Al at a Σ = 13 (431)[-111] symmetric tilt GB in body-centred cubic Mo, substituting for Mo 2.9 Å from the boundary plane, one solute atom per 1.01 nm² / DFT (r2SCAN) (remark: this method missed its lab check) / segregation energy from a substitutional site in bulk Mo (negative if bound): 0.01 eV